Calculated properties

the gas-phase ion-pair formation e⁻ + AlH(iBu) → Al(iBu)⁺ + H⁻ + e⁻ by ωB97M-V//ωB97X-D3(BJ) (remark: not checked against measurements) -> thermochemical threshold energy at 0 K 8.30 eV